Al₂O₃/4H-SiC(0001) interface, O vacancy (charge -1; spin moment 1 μB; 1.8 Å into the amorphous Al2O3 from the interface at the C face (000-1) of 4H-SiC; nearest its centre are Al at 1.2 Å, Al at 1.8 Å and Al at 2.0 Å) in a stack by PBEsol on HSE06 geometries (remark: atoms' shifts narrowly missed their lab check; one small model of the interface) -> defect-induced initial-state Al 2p CLS of a single atom at 1.2 Å from the centre of the defect -1.13 eV, defect-induced initial-state Al 2p CLS of a single atom at 1.8 Å from the centre of the defect -0.95 eV, defect-induced initial-state Al 2p CLS of a single atom at 2.0 Å from the centre of the defect -0.77 eV, initial-state ΔBE(O 1s) due to the defect (single atom, lower ΔBE of 2 site types 2.4 Å from defect center) -0.47 eV, defect-induced O 1s core-level binding energy shift (initial-state approximation, single atom at 2.4 Å from the defect centre, higher-valued of 2 groups there) -0.16 eV, defect-induced initial-state O 1s CLS of a single atom at 2.6 Å from the centre of the defect -0.31 eV
amorphous ternary oxide containing gallium and zinc in a mole ratio of 1 to 5, O atom (bonded to 1 Ga and 2 Zn; 3.14 Å from the defect) at an O vacancy (charge +2; the missing O was bonded to 1 Ga and 3 Zn; nearest metals Zn at 2.0 Å, Zn at 2.4 Å, Zn at 2.6 Å, Ga at 2.6 Å and Zn at 3.0 Å) by DFT (r2SCAN) (remark: not checked against measurements; a learned potential made the glass; without the cell's charged background, about 0.2 eV higher per unit of positive charge; with the core hole its sign may differ) -> ΔE_B(O 1s, initial state) with respect to the pristine-film O average 0.03 eV, change in the atom's initial-state O 1s binding energy on introducing the defect 0.14 eV